GeSc2Te4 [#166], +1.5% (0001) biaxial strain
functional: r2SCAN+rVV10
lattice constant a: 4.213 Å
c-axis length: 40.52 Å
ρ_calc: 5.381 g/cm^3
average nearest-neighbor distance: 2.902 Å
shortest center-to-vertex distance in the Te coordination polyhedron: 2.844 Å
first-shell Te bond distance (max.): 3.083 Å

Ga3Co2Nb3 [#189]
functional: r2SCAN
average volume per atom: 15.1 Å^3/atom

InZr2 [#194]
functional: LDA
average volume per atom: 20.9 Å^3/atom

Pb2Sb2O4BrCl [Amm2]
functional: BEEF-vdW
average electron effective mass: 0.34 m₀

TiHfSe2Te2 [#10], [010] axis strained uniaxially by +2%
functional: HSE06+D3(BJ)
computed energy band gap: 0.00 eV

stannite Cu2ZnSiS4 [I-42m]
functional: vdW-DF2
computed energy band gap: 0.73 eV
experiment: Cu2ZnSiS4 (α, orthorhombic): band gap 3.25 eV

V6RuMo [P4/mmm]
functional: r2SCAN
room-temperature resistivity: 12.3 μΩ cm

Y3Ge2 [#166]
functional: BEEF-vdW
electronic DOS in a window of about ±0.2 eV centered on the Fermi energy: 1.285 states/eV per atom

In4HgSb4S [#160]
functional: PET-OMat-S (machine-learned potential)
average volume per atom: 34.9 Å^3/atom

Y3Ag2Al [P4/mmm]
functional: PBEsol
lowest optical phonon frequency at Γ (imaginary shown as negative): 69.72 cm-1

Bi12SnO20 [I23], -3.6% uniaxial strain along [111]
functional: r2SCAN
lowest optical phonon frequency at Γ (imaginary shown as negative): 44.21 cm-1

PtNi3Ti4Ge4 [#215]
functional: r2SCAN
bulk elastic modulus: 160 GPa

Zn2SnO4 [Imma]
functional: PET-OMAD-S (machine-learned potential)
average volume per atom: 11.7 Å^3/atom

GaHg2AgSe4 [#121]
functional: PBEsol
remark: without LO-TO splitting
highest-frequency Γ mode without LO–TO splitting: 229 cm-1

Zn3BeS3Te [#156]
functional: PET-MAD-S 1.6 (machine-learned potential)
average volume per atom: 20.4 Å^3/atom

MnFr2I2Cl4 [#139], -0.5% (001) biaxial strain
functional: HSE06
average volume per atom: 37.7 Å^3/atom

InCd2NaSe2S2 [#42]
functional: PET-OMat-S+D3(BJ) (machine-learned potential)
heat of formation: -0.73 eV per atom

AgLa3 [#123]
functional: PBEsol
remark: without LO-TO splitting
highest-frequency Γ mode without LO–TO splitting: 106 cm-1

CoAl4As4Se [R3m]
functional: LDA
magnetic moment: 0.26 μB per atom

K3RbAg2Bi2 [Pm]
functional: LC-ωPBE
average volume per atom: 36.3 Å^3/atom

Mg3CaAs2N6 [#1]
functional: r2SCAN+D4
average high-frequency dielectric constant: 4.513
static refractive index n(0) averaged over directions: 2.124

NiSbTe [#156]
functional: rVV10
bulk elastic modulus: 48 GPa

InTlBa2Sb2 [#8]
functional: rev-vdW-DF2
average volume per atom: 39.2 Å^3/atom

Sc2LaNS2 [#164]
functional: MACE-MPA-0 (machine-learned potential)
heat of formation: -1.84 eV per atom